- HNMe2 adsorbed on a free sheet of graphene, molecular adsorbate, areal density 0.77 nm⁻²: r²SCAN+rVV10 shortest adsorbate-surface N(ads)···C(surf) contact (non-bonded) 3.27 Å, largest change in C-H bond length on adsorption -0.011 Å